Simulation summary

Calculations on a 3-atom Pd cluster on bare GaN(10-10) (lowest form found, unreacted with the surface) with DFT (PBEsol) (remark: the same calculation in r2SCAN+rVV10 missed its lab check) yield an energy gain per atom on clustering of isolated adatoms (positive if clustering is favorable) of 0.35 eV, an energy required to detach a single atom from the cluster onto the bare surface as an isolated adatom of 0.63 eV, an E_f/atom, referenced to the bulk metal of 1.22 eV and an energy released per atom on forming the adsorbed cluster from free gas-phase atoms (positive if exothermic) of 3.23 eV.
Calculations on Si–Cl bond cleavage in SiCl2(OH)-Cl by OH⁻ in aqueous solution (plus 3 explicit H2O, etchant conc. 1 M, proceeding directly with no adduct on a path other than the lowest found) with r2SCAN-D4/SMD//B3LYP-D4 (remark: this method missed its lab check) yield a Gibbs free energy of activation ΔG‡ at 25 °C for the greatest climb from the reactants or any previously reached minimum of 67.4 kJ mol⁻¹.
Calculations on a Cl atom (in AlCl2; bonded to Al, and to Zr of the surface) of reacted AlCl3 (split into AlCl2 (on O and Zr) and Cl (on Zr)) on clean (-111) face of ZrO2 in the monoclinic phase (surface concentration Γ = 0.75 nm⁻²) with HSE06 ΔSCF on r2SCAN+rVV10 geometries (remark: not checked against measurements; other products may be lower) yield a Cl 2p3/2 BE shift (reference: Cl attached to Al in AlCl3 vapor) of -2.12 eV.
With DFT (PBEsol), we obtain for the band of the antisymmetric C-H stretch of CH3 bonded to Si (6 modes per cell) at the reacting site after the step C-H* + SiMe3(NMe2) → C-SiMe3* + HNMe2 on H/diamond(111) (one H on each outermost C) (0.9 nm² supercell) (remark: not checked against measurements; the product may have lower forms; rough, from few k-points) a sum of the two in-plane components of the infrared intensity per cell of 56 km/mol.
With HSE06 ΔSCF on r2SCAN geometries, we obtain for an O atom (neighbours Ga at 1.91 Å (which has 4 O), Zn at 2.02 Å (4 O), Zn at 2.05 Å (4 O), In at 2.15 Å (5 O)) in In-Ga-Zn oxide (amorphous, 2:2:1 metal atomic ratio) (quenched, defect-free, sample ID 8) (remark: not checked against measurements; a learned potential made the glass) an O 1s chemical shift in binding energy, referenced to the average of all O sites in the defect-free film of 0.83 eV.
Calculations on a free-standing (101) film of 8 cation layers cut from polar orthorhombic (Pca21) HfO2 (polar axis c, with 1 × (O²⁻ added on the positive face and O²⁻ taken off on the negative face) per 36 Å² cell) with HSE06 on r2SCAN+rVV10 geometries (remark: not checked against measurements; the k-mesh can miss a band edge) yield an electron affinity (EA) based on the bulk conduction band edge, on the face with positive polarisation charge of 1.41 eV and a depth of the bulk conduction band minimum below the vacuum level of the negative polar face of -0.01 eV.
With r2SCAN+rVV10 with PBEsol's Born charges and ε∞, we obtain for SrTiO3 (perovskite, 8 f.u. cell, 6 Ca in place of Sr) (single-domain crystal at 0 K modeled by one zero-stress SQS, strain held fixed, space group P42mc, pseudocubic lattice constants a ≤ b ≤ c) (remark: this method missed its lab check; the perovskite cell's tilts and polarity may come from its cation order; the cell is polar, so this may be a frozen ferroelectric's response; omits the quantum motion that keeps real SrTiO3 non-polar) an avg. static dielectric constant κ of 125, an ε_a(0) of 164, a b-axis static dielectric constant of 164 and a static permittivity ε_c of 47.0.
Calculations on the reactant complex of the gas-phase abstraction Rh(Me-amd)(CO)2 + OH → Rh(CH3NC(CH2)NCH3)(CO)2 + H2O (doublet; Me-amd: N,N'-dimethylacetamidinate) with PW6B95-D3(BJ)//ωB97X-D3(BJ) (remark: not checked against measurements) yield a 298 K enthalpy referenced to the isolated reactants of -106.0 kJ mol⁻¹.
With rev-vdW-DF2 on r2SCAN+rVV10 geometries, we obtain for one triplet O2 molecule in amorphous Al2SiO5 (remark: not checked against measurements; a learned potential made the glass; the search can miss sites where the gas takes an electron or reacts; in some cells counted from a lower form of the glass) a solution energy at the most stable site (relative to the free gas, negative if bound, median of 5 cells) of 0.14 eV.
Calculations on Al (Fm-3m) (in compression along [110], other stresses relaxed) with r2SCAN meta-GGA yield a strain energy at 0.8% compressive strain of 0.4 meV atom⁻¹, a strain energy at 2% compressive strain of 2.5 meV atom⁻¹, a strain energy at 4% compressive strain of 10.9 meV atom⁻¹, a strain energy at 6% compressive strain of 26.9 meV atom⁻¹, a strain energy at 8% compressive strain of 52.8 meV atom⁻¹ and a strain energy at 10% compressive strain of 91.6 meV atom⁻¹.
With r2SCAN meta-GGA, we obtain for the O-site N dopant in low-density a-InGaZnO4 (5.53 g/cc) (oxygen position formerly bound to gallium (1.90 Å) and indium (2.25, 2.25, 2.32 Å), electron chemical potential at the CBM, atomic references ½N2 and ½O2) (remark: a learned potential made the glass; not checked against measurements, and a related check on crystals missed; one site in one model) an energy of formation for charge state +1 of 5.51 eV and an energy of formation for charge state -1 of 4.23 eV.
Calculations on the reaction Cd* + 2 F* + CH4(g) → Cd vacancy + CdF(CH3)(g) + HF(g) at a top Cd atom (originally bonded to 7 F) on (111) CdF2 surface (surface unit cell of 1.50 nm²) with HSE06-D3(BJ)//r2SCAN+rVV10 (remark: r2SCAN+rVV10 missed its lab check on which materials etch) yield a net reaction energy per atom removed of 4.57 eV.